First-principles data

ZrCl3 [P63/mcm], tin-for-zirconium substitution (SnZr), on 1 of 6 sublattice sites by r2SCAN+D3(BJ) (remark: doubtful: the average over energy may be far from the value at the Fermi level itself, and can even change the other way) -> electronic density of states near the Fermi level (within about 0.4 eV) 0.052 states/eV per atom
ZrHfSr2N4 [C2/m] by PET-OMAD-S (machine-learned potential) -> modulus of rigidity (Hill average) 117.6 GPa, Young's modulus E in the Hill approximation 282.8 GPa